Calculated properties

Task: estimate the r²SCAN+rVV10 result for the (010) facet of CuRbTe₃ in P-1.
Answer: surface energy σ 0.23 J/m²

Task: estimate the r2SCAN result for the (100) surface of Rb2Ba6Sb5HO in I4/mcm.
Answer: surface energy σ 0.41 J/m²

Task: estimate the r²SCAN+rVV10 result for the (11-20) facet of Ni₃Mg₂Si in R-3m (no spin).
Answer: surface energy σ 2.21 J/m²

Task: estimate the r²SCAN+rVV10 result for the (1-11) facet of C₄P₂F₁₂ in P-1.
Answer: surface energy σ 0.11 J/m²

Q: What does r2SCAN give for the (111) surface of WIr31 in Pm-3m?
A: The surface energy σ is 2.55 J/m².

Task: estimate the r2SCAN result for the (100) facet of SnAu₂Lu₂ in P4/mbm.
Answer: surface energy σ 1.16 J/m²

Q: What does r²SCAN+rVV10 give for the (001) surface of Hf2GaSbP2 in P-4m2?
A: The surface energy σ is 0.40 J/m².

Q: What does r²SCAN+rVV10 give for the (110) facet of Mg₂TeO₅ in Cmcm?
A: The surface energy σ is 0.97 J/m².

Task: estimate the r2SCAN result for the (010) facet of m-VLaO₄.
Answer: surface energy σ 0.61 J/m²

Task: estimate the r²SCAN+rVV10 result for the (110) facet of MgLa₄ in I4/mmm.
Answer: surface energy σ 0.89 J/m²

Q: What does r2SCAN give for the (0001) facet of CaLi₂O₂ in P-3m1?
A: The surface energy σ is 0.72 J/m².

Task: estimate the r²SCAN+rVV10 result for the (001) facet of TiSe₃ in P2₁/m.
Answer: surface energy σ 0.18 J/m²